compound, symmetry, theory, remark, formation energy per atom [eV atom⁻¹]
Ca2 Rh3 V1, "R-3m, #166", N12, doubtful: it includes the strain energy of another functional's geometry, -0.3